Computed values

| Crystal | Symmetry | System | Functional | Average DOS within approximately ±0.4 eV of the Fermi level [states/eV per atom] |
|---|---|---|---|---|
| rhombohedral ZrNb3C3 | R3m | neutral Zr vacancy defect (VZr), 28-atom cell | r2SCAN+SOC | 0.502 |